Simulation summary

We ran PBEsol on HSE06 geometries on the (Si_Ga–V_Ga) defect complex in 3C-gallium monophosphide (charge -1, spin 1/2, about C1 symmetry, nucleus: P with 4 Ga at 2.36 to 2.38 Å, 3.84 Å from the atom with the most spin, the lower in isotropic coupling's size of 2 such) (remark: the isotropic part lacks core polarization; in a test radical the isotropic part was over 25% off the all-electron value) and found that its isotropic hfcc a(³¹P) is 33.2 MHz and its b(³¹P) (A∥ = a + 2b) is 16.8 MHz.